an antiparallel bilayer of GaS on H-MoTe2 with its upper layer shifted 5/6 of the cell's long diagonal from AbA AccA stacking, sites lettered from the bottom, anions in capitals, strained to a common lattice, AbA BaaB is at 1/3; r2SCAN+rVV10 (remark: not checked against measurements); energy relative to AbA BaaB stacking: 46.98 meV per unit cell; interlayer spacing between the facing atomic planes: 3.775 Å; electrostatic potential step (vacuum above minus below): 29.5 mV
antiparallel bilayer of GaSe-type AlS on H-MoTe2 in AbA CbbC stacking, anion positions in capital letters, lowest plane first, strained to remove the lattice mismatch; DFT (LDA) (remark: not checked against measurements); energy relative to AbA BaaB stacking: 21.25 meV per unit cell; interlayer spacing between the facing atomic planes: 3.331 Å; electrostatic potential step (vacuum above minus below): 78.2 mV; interlayer shear mode of rigid layers: 13.9 cm-1; interlayer breathing mode of rigid layers: 29.0 cm-1
bilayer of GaSe-type Ga2SSe (Se-Ga-Ga-S from the bottom) on H-MoTe2 midway between AbA BaaB and AbA CbbC stacking, anion positions in capital letters, lowest plane first, strained to remove the lattice mismatch; DFT (LDA) (remark: not checked against measurements); energy relative to AbA BaaB stacking: 27.57 meV per unit cell; interlayer spacing between the facing atomic planes: 3.399 Å; electrostatic potential step (vacuum above minus below): -177.8 mV